DFT results

We ran r²SCAN+rVV10 on the etch step (*Ge)2(*GeH)SiH + HCl(g) → (*Ge)(*GeH)SiHCl + *GeH (HCl breaking the Si-Ge back bond; Ge in place of three of the site's Si neighbours) on Si(100)-(2×1), with one H on each dimer atom (1.18 nm² cell) (remark: other bonds change too) and found that its zero-point correction to the activation barrier (from the adsorbed state) is -0.01 eV and its zero-point correction to the transition-state energy (relative to the separated reactants) is 0.02 eV.
When the etch step *CoCl2 + *Cl → CoCl3(g) (the Co is an adatom, and takes Cl from the terrace) on Co(0001) whose terrace holds 7.1 Cl atoms per nm² (0.84 nm² slab cell) is calculated with r²SCAN+rVV10, the zero-point correction to the activation barrier (from the start of the path) is -0.01 eV.
When the reaction C2H4(g) → C2H4* (addition to dangling bonds; one C atom bonds to each site) at an atom of a step's edge and a top atom bonded to it (bare Si and bare C) on otherwise H-covered 4H-SiC(000-1) with bilayer steps (2.62 nm² cell) is calculated with r²SCAN+rVV10, the zero-point correction to the activation barrier (from the adsorbed state) is 0.01 eV, the zero-point correction to the transition-state energy (relative to the separated reactants) is 0.06 eV, the zero-point correction to the adsorption energy before reaction is 0.05 eV and the zero-point correction to the reaction energy (from the separated reactants to the product) is 0.15 eV.
When the reaction MoF6 → MoF5* + F* (dissociative adsorption) on adsorbate-free monoclinic HfO$_{2}$($\bar{1}$11) (in-plane supercell area 1.31 nm²) is calculated with r²SCAN+rVV10 (remark: the saddle covers only a later part of the step), the zero-point correction to the activation barrier (from the start of the path) is 0.00 eV and the zero-point correction to the transition-state energy (relative to the separated reactants) is 0.02 eV.
We ran r²SCAN+rVV10 on the reaction SiH2Cl* + H* → SiH2* + HCl(g) (elimination from an adsorbed fragment; the group's Cl leaves with the other site's H) at the two atoms of one dimer (Ge-SiH2Cl and Ge-H) on otherwise H-terminated Si(001)-(2×1) (in-plane supercell area 2.36 nm²) and found that its zero-point correction to the activation barrier (from the start of the path) is -0.07 eV.
When the ligand transfer F* + SOCl2 → Cl* + SOFCl, which hands Cl to a top Si atom (originally bonded to 3 O and 1 F) on α-cristobalite SiO2(101) with 4.9 F per nm² (1.63 nm² cell) is calculated with r²SCAN+rVV10, the zero-point correction to the activation barrier (from the adsorbed state) is -0.03 eV, the zero-point correction to the transition-state energy (relative to the separated reactants) is -0.01 eV, the zero-point correction to the adsorption energy before reaction is 0.01 eV and the zero-point correction to the reaction energy (from the separated reactants to the separated products) is -0.01 eV.
When the etch step *MoOF + *F → MoOF2(g) (the Mo is an adatom, and takes F from the terrace) on Mo(110) whose terrace holds 8.0 F atoms per nm² (1.12 nm² slab cell) is calculated with r²SCAN+rVV10 (remark: other bonds change too), the zero-point correction to the activation barrier is -0.03 eV.
We ran r²SCAN+rVV10 on the etch step *TiCl2 + *O + HF(g) + H2O(g) → *TiCl2-F + *O-H + H2O(g) (HF splitting its H-F bond over TiCl2 and O, with H2O as the proton's relay) on chlorinated rutile TiO$_{2}$(110) (2.6 terminal Cl/nm², 2.6 bridging Cl/nm²) (site with one Ti having initial d(Ti–O) = 1.83, 1.84, 1.96, 2.01 Å and d(Ti–Cl) = 2.47, 2.50 Å, cell area 1.15 nm²) (remark: includes the strain of a crowded layer; sensitive to the slab's thickness; the saddle covers only a later part of the step) and found that its zero-point correction to the activation barrier (from the adsorbed state) is 0.00 eV and its zero-point correction to the transition-state energy (relative to the separated reactants) is 0.16 eV.
When the reaction SiCl2(g) + Cl* → SiCl3* (insertion in a surface bond) at a surface Ge atom on Cl-terminated Ge(110) (in-plane supercell area 1.36 nm²) is calculated with r²SCAN+rVV10 (remark: includes the strain of a crowded layer), the zero-point correction to the activation barrier (from the adsorbed state) is 0.01 eV, the zero-point correction to the transition-state energy (relative to the separated reactants) is 0.02 eV, the zero-point correction to the adsorption energy before reaction is 0.01 eV and the zero-point correction to the reaction energy (from the separated reactants to the product) is 0.06 eV.
When the etch step (*N)3Si(NH2) + HF(g) → (*N)3SiF + NH3(g) (HF replacing NH2) on β-Si$_{3}$N$_{4}$(10$\bar{1}$0) with 4.5 × 10¹⁴ NH$_{2}$/cm² and 4.5 × 10¹⁴ NH/cm² (A$_{cell}$ = 1.32 nm²) is calculated with r²SCAN+rVV10 (remark: the saddle covers only a later part of the step), the zero-point correction to the activation barrier (from the adsorbed state) is 0.09 eV and the zero-point correction to the transition-state energy (relative to the separated reactants) is 0.15 eV.
We ran r²SCAN+rVV10 on the etch step *Al + *NH2 + HF(g) → *Al-F + NH3(g) (HF turning NH2 into NH3) on AlN(0001) (top-layer Al sites: 75% Al-NH$_{2}$, 25% Al-NH$_{3}$) (A$_{cell}$ = 1.00 nm²) (remark: the polar slab has an unscreened field; the saddle covers only a later part of the step) and found that its zero-point correction to the activation barrier (from the start of the path) is 0.04 eV and its zero-point correction to the transition-state energy (relative to the separated reactants) is 0.16 eV.
When the reaction SiH4(g) + H* → SiH3* + H2(g) (exchange with a surface group; the molecule's Si atom gives one of its own H atoms to the leaving group, and takes the surface's) at a surface Si atom on unrelaxed (coherent) Si$_{0.75}$Ge$_{0.25}$(001)-(2×1) layer with the in-plane lattice of Si, −1.0% strain, H-terminated surface (in-plane supercell area 2.36 nm²) is calculated with r²SCAN+rVV10 (remark: one random arrangement of the alloy), the zero-point correction to the activation barrier (from the adsorbed state) is -0.11 eV, the zero-point correction to the transition-state energy (relative to the separated reactants) is -0.07 eV, the zero-point correction to the adsorption energy before reaction is 0.04 eV and the zero-point correction to the reaction energy (from the separated reactants to the separated products) is -0.10 eV.